First-principles data

formula	symmetry	case	functional	result
SrEuN	R3m	-	r2SCAN+rVV10	ΔH$_{f}$ -0.83 eV atom⁻¹
trigonal Al$_{2}$Cu$_{3}$	P$\bar{3}$m1	-	r²SCAN	cell volume per atom 13.9 A^3/atom
Hg2NBr	P63/mmc	-	r2SCAN+rVV10	density 7.67 g/cm3; decomposition energy ΔE$_{d}$ (compound minus competing phases) 391 meV atom⁻¹; cohesive energy of the solid 1.81 eV atom⁻¹
orthorhombic PtSeS	P2$_{1}$2$_{1}$2$_{1}$	-	r2SCAN+D4	density 7.80 g/cm3
CsCuHgTe2	I-4m2	-	r²SCAN	cell volume per atom 32.5 A^3/atom
CsIn2VS4	I-42m	-	GGA-PBE	magnetic moment 0.00 μB/atom
monoclinic Ni$_{2}$Ag$_{7}$Cl$_{11}$	C2/m	-	r2SCAN+U	cell volume per atom 21.5 A^3/atom
tetragonal VOF$_{2}$	P4mm	bands: r2scan	r²SCAN	W (frontier d band) 5.75 eV; dominant hopping parameter t for the frontier d bands 0.599 eV; effective lattice dimensionality set by the strong intersite hopping amplitudes 3; spread of the on-site energies of the frontier d orbitals 3.21 eV
tetragonal ZrU$_{3}$N$_{4}$Te$_{2}$	P4/mmm	-	r²SCAN	maximum local magnetic moment 1.66 μB; magnetization 0.36 T; absolute value of the spin polarization at E$_{F}$ 100 %; energy of the lowest non-ferromagnetic order relative to the ferromagnetic state 25 meV per magnetic atom
Ba2Pd3O4Br2	I4/mmm	-	rev-vdW-DF2	density 5.66 g/cm3; decomposition energy ΔE$_{d}$ (compound minus competing phases) 147 meV atom⁻¹; total DOS at the Fermi energy 0.49 per eV per atom
tetragonal SnPd$_{2}$Hf$_{2}$	P4/mbm	-	r²SCAN	density 12.07 g/cm3; decomposition energy ΔE$_{d}$ (compound minus competing phases) 66 meV atom⁻¹; cohesive energy of the solid 5.51 eV atom⁻¹; total DOS at the Fermi energy 0.41 per eV per atom
Rb2KHoF6	Fm-3m	-	r²SCAN	occupied Rb p-band center -7.39 eV; energy gap from the top of the Rb p band up to the bottom of the F p band 6.00 eV